First-principles data

When tetragonal InNSc2Y (P4/mmm) (+1.5% uniaxial strain along [110]) is calculated with PET-OMAD-S (machine-learned potential), the elastic strain energy is 2.643 meV per atom and the σ_uniaxial (tensile > 0) is 3.010 GPa.
When Cd2Zn3S2Se3 (Imm2) (-2.25% uniaxial strain along [010], other dimensions held) is calculated with GGA-PBEsol, the elastic strain energy is 3.832 meV per atom and the σ_uniaxial (tensile > 0) is -2.388 GPa.
We ran MACE-MPA-0 (machine-learned potential) on rhombohedral Ge2NiPtSi2 (R-3m) (+2.4% uniaxial strain along [0001]) and found that its elastic strain energy is 2.819 meV per atom and its σ_uniaxial (tensile > 0) is 2.412 GPa.
When orthorhombic GeTe2 (germanium ditelluride) (Pbcn) (+6.75% shear strain between [100] and [001]) is calculated with DFT-LDA, the elastic strain energy is 9.111 meV per atom and the shear stress is 1.542 GPa.
We ran rVV10 on triclinic BrClN (P-1) (+0.8% biaxial strain in the (100) plane) and found that its elastic strain energy is 0.162 meV per atom and its mean biaxial stress (tension positive) is 0.119 GPa.
When delafossite CuO2Sc (R-3m) (-3.6% uniaxial strain along [0001], other dimensions held) is calculated with vdW-DF-cx, the elastic strain energy is 20.84 meV per atom and the σ_uniaxial (tensile > 0) is -15.10 GPa.
We ran GGA-PBEsol on trigonal AcLi2NaP2 (P-3m1) (-3% biaxial strain in the (0001) plane) and found that its elastic strain energy is 14.59 meV per atom and its mean biaxial stress (tension positive) is -4.105 GPa.
When Mg2SiO4 (Fd-3m) (+2% biaxial strain in the (110) plane) is calculated with r²SCAN, the elastic strain energy is 9.348 meV per atom and the mean biaxial stress (tension positive) is 7.783 GPa.
When BN (P-6m2) (-3% uniaxial strain along [1-100]) is calculated with r2SCAN+rVV10, the elastic strain energy is 22.68 meV per atom and the σ_uniaxial (tensile > 0) is -27.79 GPa.
We ran r2SCAN+rVV10 on rhombohedral WTe2 (tungsten(IV) telluride) (R3m) (+1.5% biaxial strain in the (0001) plane) and found that its elastic strain energy is 5.460 meV per atom and its mean biaxial stress (tension positive) is 2.231 GPa.
When Ag2ZrCl6 (R-3) (-1% biaxial strain in the (0001) plane) is calculated with PET-MAD-S 1.6+D3(BJ) (machine-learned potential), the elastic strain energy is 0.546 meV per atom and the mean biaxial stress (tension positive) is -0.381 GPa.
We ran GGA-PBEsol on orthorhombic Al3GaN5Y (Imm2) (+1% biaxial strain in the (100) plane) and found that its elastic strain energy is 2.710 meV per atom and its mean biaxial stress (tension positive) is 3.608 GPa.
When Bi2O2S (P-3m1) (+2% biaxial strain in the (0001) plane) is calculated with GGA-PBEsol, the elastic strain energy is 6.252 meV per atom and the mean biaxial stress (tension positive) is 2.727 GPa.
When CsKZrF6 (P312) (-1.5% biaxial strain in the (10-10) plane) is calculated with r²SCAN, the elastic strain energy is 0.603 meV per atom and the mean biaxial stress (tension positive) is -0.280 GPa.
We ran r²SCAN on monoclinic C3GeSi5Sn3 (Cm) (+3% biaxial strain in the (001) plane) and found that its elastic strain energy is 24.09 meV per atom and its mean biaxial stress (tension positive) is 6.653 GPa.
We ran GGA-PBEsol on tetragonal Al4AsSb3 (P-4m2) (+2% uniaxial strain along [100]) and found that its elastic strain energy is 2.698 meV per atom and its σ_uniaxial (tensile > 0) is 1.574 GPa.